DFT results

With r²SCAN+rVV10, we obtain for the reaction Hf(NMe3)2* + 4 F* → Hf vacancy + HfF4(NMe3)2(g) at a top Hf atom (originally bonded to 6 F; already out on the surface, 6.3 Å from its lattice site) on fluorinated monoclinic HfO2(-111), with 18.3 F per nm² (in a rebuilt form of the surface, 1.31 nm² cell) (remark: not checked against measurements; includes a rearrangement of the surface; the surface has many rebuilt forms, and lower ones may exist; the surface is metastable, as it has a lower form) an E_des of the etch product of 3.67 eV.
Calculations on the reaction Sc(NMe2)* + 2 F* → Sc vacancy + ScF2(NMe2)(g) at a top Sc atom (originally bonded to 6 F) on six-coordinated surface site of ScF3(100) (1.62 nm² cell) with r²SCAN+rVV10 (remark: not checked against measurements; includes a rearrangement of the surface; the vacancy's form may be peculiar to r2SCAN+rVV10) yield an E_des of the etch product of 4.68 eV.
Calculations on the reaction CrCl3* → Cr vacancy + CrCl3(g) at a top Cr atom (originally bonded to 5 F) on CrF3(01-12) at its fivefold site (1.27 nm² cell) with RPBE//r²SCAN+rVV10 (remark: not checked against measurements; a state may be metastable; includes a rearrangement of the surface) yield an E_des of the etch product of 1.37 eV.
Calculations on the reaction Al(CF3COO)2* + F* → Al vacancy + AlF(CF3COO)2(g) at a top Al atom (originally bonded to 6 F) on 6-fold site of α-AlF3(01-12) (1.92 nm² cell) with ωB97M-V//r²SCAN+rVV10 (remark: not checked against measurements; a state may be metastable) yield an E_des of the etch product of 6.64 eV.
Calculations on the reaction Sn(THF)2* + 4 F* → Sn vacancy + SnF4(THF)2(g) at a top Sn atom (originally bonded to 6 F) on SnF4(001) (1.65 nm² cell) with RPBE//r²SCAN+rVV10 (remark: not checked against measurements; a state may be metastable) yield an E_des of the etch product of 0.37 eV.
With HSE06-D3(BJ)//r²SCAN+rVV10, we obtain for the reaction Zr(C2H5)* + 3 F* → Zr vacancy + ZrF3(C2H5)(g) at a top Zr atom (originally bonded to 6 F) on a-ZrF4 (1.39 nm² cell) (remark: not checked against measurements; one site of one small amorphous model) an E_des of the etch product of 2.95 eV.
With RPBE//r²SCAN+rVV10, we obtain for the reaction Mg(CH3COO)2* → Mg vacancy + Mg(CH3COO)2(g) at a top Mg atom (originally bonded to 5 Cl) on MgCl2(10-14) (1.56 nm² cell) (remark: not checked against measurements) an E_des of the etch product of 1.06 eV.
Calculations on the reaction Mn(Me2amd)2* → Mn vacancy + Mn(Me2amd)2(g) (Me2amd = N,N'-dimethylacetamidinate) at a top Mn atom (originally bonded to 5 Cl) on MnCl2(10-14) (1.58 nm² cell) with rev-vdW-DF2//r²SCAN+rVV10 (remark: not checked against measurements) yield an E_des of the etch product of 2.40 eV.